First-principles data

Crystal; Case; Method; Remark; Total electron-impact ionization cross section at 70 eV [Å²]; Total electron-impact ionization cross section at 100 eV [Å²]; Total electron-impact ionization cross section at 200 eV [Å²]; Total electron-impact ionization cross section at 500 eV [Å²]; Total electron-impact ionization cross section at 1000 eV [Å²]
gaseous HfI(NMe2)3; name: tris(dimethylamido)iodohafnium; binary-encounter-Bethe (BEB) theory on G0W0 levels//ωB97X-D3(BJ); not checked against measurements; 36.5; 35.0; 27.2; 15.7; 9.46
gaseous SnHMe; name: hydrido(methyl)tin; binary-encounter-Bethe (BEB) theory on G0W0 levels//ωB97X-D3(BJ); not checked against measurements; 8.56; 7.85; 5.73; 3.15; 1.86
gaseous NiCl2(cod); name: dichloro(1,5-cyclooctadiene)nickel; binary-encounter-Bethe (BEB) theory on G0W0 levels//ωB97X-D3(BJ); not checked against measurements; 29.8; 29.3; 23.8; 14.4; 8.85
gaseous InCl(OEt); name: chloro(ethoxo)indium; binary-encounter-Bethe (BEB) theory on G0W0 levels//ωB97X-D3(BJ); not checked against measurements; 15.5; 15.2; 12.3; 7.41; 4.55
gaseous Si(allyl)(OMe)3; name: (allyl)trimethoxysilane; binary-encounter-Bethe (BEB) theory on G0W0 levels//ωB97X-D3(BJ); not checked against measurements; 24.9; 24.6; 19.9; 11.8; 7.21
gaseous Ba(OH)2; name: dihydroxobarium; binary-encounter-Bethe (BEB) theory on G0W0 levels//ωB97X-D3(BJ); "not checked against measurements; too low, as an outer core shell is left out"; 9.23; 8.93; 7.12; 4.21; 2.56